Calculated properties

crystal  symmetry  case  method  d_min(Ta–Se), q = 0 [Å]  Ta off-site displacement, q = 0 [Å]
MgZn3Se4  P-43m  Ta on Zn's site, an ordered alloy  DD-RSH-CAM  2.51  0.39